Simulation summary

H loss from adsorbed CH3CH2OH to give CH3CHOH* and H* on Mo(110) after preadsorption of 2.3 C5H5 per nm², 1.75 nm² cell by optB88-vdW//rev-vdW-DF2 (remark: the same calculation in rev-vdW-DF2 missed its lab check on clean surfaces' barriers; any barrier to entering the layer is left out) => TS energy vs. gas-phase reactant 0.06 eV
reaction Rh(acac)(cod)* → Rh(cyclo[CCH2CH2CHCHCH2CH2CH])(acac)* + H* on Rh(211) precovered with 11.2 H per nm², 1.78 nm² cell, acac: acetylacetonate, cod: 1,5-cyclooctadiene by RPBE//rev-vdW-DF2 (remark: the top lies below the separated reactants or products) => TS energy vs. gas-phase reactant 1.12 eV
the reaction Ti(CH3)Cl3* → Ti(CH2)Cl3* + H* on Si-terminated C54-TiSi2(111) precovered with 10.3 Cl per nm², 1.36 nm² cell by rev-vdW-DF2 (remark: this method missed its lab check on clean surfaces' barriers; the layer has a lower arrangement that the search missed; the surface itself rearranges; counts from the reactant's rearranged layer; the top may be too high, as its layer is in a higher form than the reactant's; may include a further rebuilding of the surface) => TS energy vs. gas-phase reactant 1.45 eV
reaction ScCp3* → Sc(cyclo[CCHCHCHCH])Cp2* + H* on Sc/Si-terminated ScSi(010) (axes c < a < b) by optB88-vdW//rev-vdW-DF2 (remark: the same calculation in rev-vdW-DF2 missed its lab check) => TS energy vs. gas-phase reactant -1.68 eV
elementary step N2H4* → NH2NH* + H* on F-covered Ru(0001) with 11.8 preadsorbed F atoms per nm², 1.02 nm² cell by r2SCAN+rVV10//rev-vdW-DF2 (remark: the same calculation in rev-vdW-DF2 missed its lab check on clean surfaces' barriers; the barrier may be too high, as the path starts above the reactants' lowest state; any barrier to entering the layer is left out) => TS energy vs. gas-phase reactant -0.77 eV
N2O* → NO* + N* on Pt(111) by RPBE//rev-vdW-DF2 (remark: an earlier saddle may be higher) => TS energy vs. gas-phase reactant 0.90 eV
the reaction HCOOH* → HCO* + OH* on Ir(111) precovered with 2.5 Me-amd per nm², 1.61 nm² cell, Me-amd: N,N'-dimethylacetamidinate by r2SCAN+rVV10//rev-vdW-DF2 (remark: the same calculation in rev-vdW-DF2 missed its lab check on clean surfaces' barriers; any barrier to entering the layer is left out) => TS energy vs. gas-phase reactant -0.74 eV
Si3H8* → SiH3SiH2SiH2* + H* on Cl-precovered, Si-terminated tetragonal MoSi2(112) (8.1 Cl/nm²), 1.24 nm² cell by RPBE//rev-vdW-DF2 (remark: the layer has a lower arrangement that the search missed; the surface itself rearranges; the layer rearranges into a higher form than its reference, and a lower one may exist; may include a further rebuilding of the surface) => TS energy vs. gas-phase reactant 2.55 eV
reaction SiH3Cl* → SiH3* + Cl* on Si-terminated CoSi2(111) precovered with 9.9 Cl per nm², 1.12 nm² cell by RPBE//rev-vdW-DF2 (remark: the layer has a lower arrangement that the search missed; the saddle has no imaginary mode on a rigid slab; the layer rearranges into a higher form than its reference, and a lower one may exist; may include a further rebuilding of the surface; DFT didn't follow the whole path) => TS energy vs. gas-phase reactant 5.32 eV
Al(N(CH3)2)2(EtCp)(a) → Al(N(CH3)2)(EtCp)(a) + N(CH3)2(a) on aluminum-terminated NiAl(100) by rev-vdW-DF2 (remark: this method missed its lab check) => TS energy vs. gas-phase reactant -3.44 eV
reaction RuCl2(CO)3* → RuCl2(CO)2* + CO* on Ru/Si-terminated CsCl-type RuSi(110) precovered with 6.2 CH3 per nm², 0.97 nm² cell by r2SCAN+rVV10//rev-vdW-DF2 (remark: the same calculation in rev-vdW-DF2 missed its lab check on clean surfaces' barriers; the surface itself rearranges; the layer rearranges into a higher form than its reference, and a lower one may exist) => TS energy vs. gas-phase reactant -1.47 eV, TS energy shift, covered minus clean surface, gas-referenced 1.42 eV
NiSi2(111) surface reaction SiH2I2* → SiHI2* + H* (Si-terminated slab, 15.6 at./nm² of preadsorbed Si), 1.15 nm² cell by RPBE//rev-vdW-DF2 (remark: a lower path, on which other bonds change too, may exist; only an estimate, as no saddle converged) => TS energy vs. gas-phase reactant 0.99 eV